DFT results

Calculations on a Mg_Y[0] center in Cu2MgY2 in P4/mbm, tetragonal (vs. pure elements, 30 atoms/cell) with PET-OMat-S (machine-learned potential) yield a ΔE_f of 0.5 eV. Calculations on Cr5KS8 in C2/m, monoclinic with LDA (remark: not the ground state) yield a maximum site-projected spin moment of 3.235 μB.